Calculated properties

Al₃As₂Sb (P3m1), +1.5% shear strain between [11-20] and [1-100] by PBE → hole eff. mass (directional harmonic avg.) 0.226 m0, strain energy per atom 0.705 meV/atom, τ_shear 0.584 GPa
Janus SnSSe (P3m1), +0.5% biaxial strain in the (0001) plane by PBE+D3(BJ) → hole eff. mass (directional harmonic avg.) 0.679 m0, strain energy per atom 0.454 meV/atom, avg. in-plane stress (+ = tension) 0.627 GPa
lanthanum lutetium aluminum oxide (LaLuAl₂O₆) (P4/mmm) by PBE (remark: doubtful) → hole eff. mass (directional harmonic avg.) 0.874 m0
magnesium zinc oxide (MgZn₅O₆) (Cm) by PBE → hole eff. mass (directional harmonic avg.) 0.610 m0
indium scandium aluminum nitride (InScAl₂N₄) (P3m1), +2% biaxial strain in the (10-10) plane by PBE → hole eff. mass (directional harmonic avg.) 0.760 m0, strain energy per atom 8.576 meV/atom, avg. in-plane stress (+ = tension) 5.389 GPa
AlB3N4 (Imm2), at 0.5 GPa by GFN1-xTB (tight binding) (remark: doubtful: it relaxed to a cell whose proportions differ from the given one's by over 8%) → hole eff. mass (directional harmonic avg.) 1.348 m0
calcium lead zirconium oxide (CaPbZr₂O₆) (I4̄2m) by revTPSS → hole eff. mass (directional harmonic avg.) 1.249 m0
scandium copper indium oxide (ScCu₂InO₄) (P3̄m1) by PBE (remark: doubtful) → hole eff. mass (directional harmonic avg.) 1.247 m0
Sr4HgSnS6 (P-3m1) by PBE → hole eff. mass (directional harmonic avg.) 2.021 m0
MgB₂H₈ (P4₂nm), +1% biaxial strain in the (100) plane, other dimensions held by r²SCAN → hole eff. mass (directional harmonic avg.) 1.844 m0, strain energy per atom 0.100 meV/atom, avg. in-plane stress (+ = tension) 0.634 GPa
pyrochlore yttrium pyrogermanate (Fd3̄m), +2.4% uniaxial strain along [111], other dimensions held by LAK → hole eff. mass (directional harmonic avg.) 1.669 m0
magnesium mercury telluride (MgHg₂Te₃) (P3m1) by PBEsol (remark: doubtful: the gap is so narrow that the bands may be inverted) → hole eff. mass (directional harmonic avg.) 0.090 m0
indium gallium aluminum oxide (InGaAl₂O₆) (R3) by PBE (remark: doubtful) → hole eff. mass (directional harmonic avg.) 1.737 m0
GeSi₂O₆ (C2), +2.4% uniaxial strain along [001], other dimensions held by GLLB-SC (remark: doubtful) → hole eff. mass (directional harmonic avg.) 4.493 m0
titanium dioxide (Fd3̄m), -1.5% biaxial strain in the (110) plane by PBEsol (remark: doubtful) → hole eff. mass (directional harmonic avg.) 1.290 m0 [observed: unstrained TiO2 (anatase, I41/amd): hole mass 0.8 m_e]
Ge₃Si₃N₈ (C2), +1.2% biaxial strain in the (010) plane by PBE+D3(BJ) (remark: doubtful) → hole eff. mass (directional harmonic avg.) 1.422 m0
GeSi₃O₈ (P3), +0.8% uniaxial strain along [0001] by PBEsol → hole eff. mass (directional harmonic avg.) 1.910 m0, strain energy per atom 0.616 meV/atom, stress along the uniaxial loading direction (positive for tension) 1.579 GPa
W₂MoTe₂SSe₃, two-dimensional structure, -0.75% biaxial strain in its plane by PBE → hole eff. mass (directional harmonic avg.) 0.542 m0, strain energy per atom 1.631 meV/atom, mean in-plane 2D stress (positive = tensile) -1.006 N/m
1:2 ordered perovskite barium magnesium niobate, -1.2% uniaxial strain along [0001] by r2SCAN+rVV10 → hole eff. mass (directional harmonic avg.) 1.289 m0
zirconium tungsten oxide (ZrWO₅) (I4mm), at 7.5 GPa by LDA (remark: doubtful) → hole eff. mass (directional harmonic avg.) 1.554 m0
matlockite-type PbFBr by WC (remark: doubtful: it relaxed to a cell whose proportions differ from the given one's by over 8%) → hole eff. mass (directional harmonic avg.) 0.937 m0
strontium hafnium zirconium oxide (Sr₂HfZrO₆) (C2/m) by PBEsol (remark: doubtful) → hole eff. mass (directional harmonic avg.) 2.232 m0
magnesium zinc sulfide (Mg₆ZnS₇) (R3̄m), +0.75% uniaxial strain along [0001] by PBE → hole eff. mass (directional harmonic avg.) 1.026 m0, strain energy per atom 0.380 meV/atom, stress along the uniaxial loading direction (positive for tension) 0.985 GPa
CuAlTi2O6 (R3) by PBE (remark: doubtful) → hole eff. mass (directional harmonic avg.) 4.862 m0
alpha-Ga₄GeO₈, +6.75% shear strain between [010] and [001] by r²SCAN → hole eff. mass (directional harmonic avg.) 3.103 m0, strain energy per atom 14.05 meV/atom, τ_shear 5.985 GPa
In2O3 (P3121), -0.5% biaxial strain in the (11-20) plane by PBEsol (remark: doubtful: the gap is so narrow that the bands may be inverted) → hole eff. mass (directional harmonic avg.) 1.953 m0
Ca2PbF6 (P-3m1) by LAK → hole eff. mass (directional harmonic avg.) 4.610 m0
cubic perovskite barium zirconate, on the lattice of SrZrO3 by TASK (remark: doubtful) → hole eff. mass (directional harmonic avg.) 1.230 m0
MoSeTe, sheet by PBEsol → hole eff. mass (directional harmonic avg.) 0.849 m0, average in-plane Young's modulus of the sheet 100.7 N/m
Hg2Mg3S4Se (R3m) by TPSS → hole eff. mass (directional harmonic avg.) 0.254 m0
magnesium zinc selenide (MgZn₅Se₆) (Pmm2) by PBEsol → hole eff. mass (directional harmonic avg.) 0.257 m0, modulus of rigidity (Hill average) 25.70 GPa, Hill Young's modulus EH 67.78 GPa, ν (Hill average) 0.319, longitudinal sound velocity vl (polycrystalline) 4.410 km/s
CdSnSTe (R3m) by PBEsol → hole eff. mass (directional harmonic avg.) 0.444 m0